First-principles data

| formula | case | theory | remark | domain-wall binding energy of the defect (positive = bound) [eV] | absolute difference in defect energy between the two domains [eV] |
|---|---|---|---|---|---|
| Al in place of Hf paired with a vacancy of O at the 180° domain wall on (010) in polar orthorhombic (Pca21) Hf0.5Zr0.5O2 | with the tetragonal pattern reversed and the polar layers in register, which is locally Pbca, cations ordered in planes that alternate along c, charge +1, defect at (0, 0, 0) and (0.25, -0.25, 0.25) of the non-polar parent's cell, 3-fold O site, one defect per 53 Å² of wall | r²SCAN on r²SCAN+rVV10 geometries | not checked against measurements; uncorrected for its images' field, which can attract the wall | -0.001 | 0.000 |
| vacant O site at the 180° domain wall lying in the (010) plane of the polar o-phase (Pca2₁) of HfO2 | Pbca-like wall, tetragonal distortion reversed, polar layers in registry, charge state +1, defect at (0.25, 0.75, 0.25) in the nonpolar parent cell, 3-fold coordinated O site, one defect per 53 Å² of wall area | r²SCAN on r²SCAN+rVV10 geometries | not checked against measurements; uncorrected for its images' field, which can attract the wall | 0.000 | 0.001 |